Relaxed structures from a DFT study of the reaction Al(CH3)3* → Al(CH3)2* + CH3* on Al-terminated γ-TiAl(110) precovered with 8.8 CH3 per nm²

They can include metastable forms and reference structures, such as a clean host or a free molecule. Learned potentials proposed many of the starting structures, and made any amorphous part.

A slab (Al48C12H36Ti36), relaxed in rev-vdW-DF2 with the first 48 atoms held:
132
Lattice="12.1905 0 0 -4.0635 11.2331 0 0 0 25" pbc="T T F"
Al 0 1.404 6
Al 4.064 1.404 6
Al 8.127 1.404 6
Al 0 4.212 6
Al 4.064 4.212 6
Al 8.127 4.212 6
Al 0 7.021 6
Al 4.064 7.021 6
Al 8.127 7.021 6
Al 0 9.829 6
Al 4.064 9.829 6
Al 8.127 9.829 6
Ti 2.032 0 7.404
Ti 6.095 0 7.404
Ti 10.159 0 7.404
Ti 2.032 2.808 7.404
Ti 6.095 2.808 7.404
Ti 10.159 2.808 7.404
Ti -2.032 5.617 7.404
Ti 2.032 5.617 7.404
Ti 6.095 5.617 7.404
Ti -2.032 8.425 7.404
Ti 2.032 8.425 7.404
Ti 6.095 8.425 7.404
Al 0 1.404 8.808
Al 4.064 1.404 8.808
Al 8.127 1.404 8.808
Al 0 4.212 8.808
Al 4.064 4.212 8.808
Al 8.127 4.212 8.808
Al 0 7.021 8.808
Al 4.064 7.021 8.808
Al 8.127 7.021 8.808
Al 0 9.829 8.808
Al 4.064 9.829 8.808
Al 8.127 9.829 8.808
Ti 2.032 0 10.212
Ti 6.095 0 10.212
Ti 10.159 0 10.212
Ti 2.032 2.808 10.212
Ti 6.095 2.808 10.212
Ti 10.159 2.808 10.212
Ti -2.032 5.617 10.212
Ti 2.032 5.617 10.212
Ti 6.095 5.617 10.212
Ti -2.032 8.425 10.212
Ti 2.032 8.425 10.212
Ti 6.095 8.425 10.212
Al 0 1.393 11.587
Al 4.077 1.394 11.579
Al -0.02 4.2 11.646
Al 4.06 4.248 11.557
Al 8.143 4.231 11.608
Al -0.009 7.007 11.622
Al 4.048 7.052 11.626
Al 0.018 9.816 11.613
Al 4.065 9.835 11.573
Al 8.13 1.394 11.654
Al 8.148 7.023 11.722
Al 8.129 9.787 11.73
Ti 2.098 2.817 12.885
Ti 2.109 0.018 12.972
Ti 6.027 2.781 12.959
Ti 10.14 2.786 13.049
Ti 6.024 5.64 12.996
Ti 1.994 5.662 12.975
Ti -1.907 8.393 13.047
Ti 6.029 0.002 13.069
Ti 10.194 0.025 13.094
Ti -1.976 5.597 13.143
Ti 1.977 8.44 13.089
Ti 6.049 8.385 13.096
Al 4.031 9.847 14.129
Al 0.17 1.483 14.212
Al 7.959 4.198 14.236
Al 4.002 4.271 14.221
Al 7.934 1.444 14.531
Al 4 1.524 14.592
Al 3.869 6.972 14.635
Al 0.189 6.916 14.747
H 9.246 6.314 14.827
H -2.714 8.039 14.835
Al -0.548 9.977 14.841
Al -3.417 10.165 14.839
C -2.107 7.074 14.896
C 9.889 4.028 15.04
Al 1.039 4.077 14.976
H -1.473 4.806 15.03
H 1.58 8.942 15.048
C 2.242 9.881 15.029
C 5.809 9.856 15.047
H 1.62 10.848 15.049
H 10.419 3.028 15.09
H 6.467 8.931 15.081
H 6.444 10.802 15.082
Al 6.495 6.261 15.398
H -1.851 7.053 15.967
H 9.518 4.119 16.079
H 2.612 9.876 16.072
H 5.405 9.861 16.078
C 8.214 1.368 16.531
C 4.265 1.948 16.558
C 3.956 7.306 16.649
H 4.715 2.949 16.68
C 0.513 6.851 16.743
C 8.337 9.711 16.733
H 9.282 1.416 16.801
C -0.452 9.99 16.841
C 0.667 3.613 16.885
H 3.02 7.81 16.936
H 7.929 8.699 16.875
H 7.798 0.452 16.985
H 7.7 2.214 17.019
H 0.577 2.522 17.014
H 1.345 6.168 16.961
H 4.782 7.938 17.013
H 4.944 1.236 17.054
H 3.306 1.945 17.103
H 0.804 7.831 17.143
H 7.605 10.426 17.142
H 3.988 6.369 17.23
H -1.012 10.868 17.194
H -0.24 4.083 17.292
C 7.06 6.157 17.293
H -0.351 6.505 17.337
H -0.921 9.094 17.272
H -2.947 9.787 17.347
H 0.564 10.064 17.256
H 8.159 6.102 17.375
H 1.516 3.943 17.507
H 6.651 5.228 17.726
H 6.718 6.992 17.919
